Computed values

Task: estimate the DFT (PBEsol) result for RhPtGe in F-43m.
Answer: elastic tensor component C44 52.87 GPa, Poisson's ratio (Hill) 0.353, longitudinal sound velocity vl (polycrystalline) 4.804 km s⁻¹, vt (polycrystal) 2.290 km s⁻¹ and elastic Debye temperature θD 306.4 K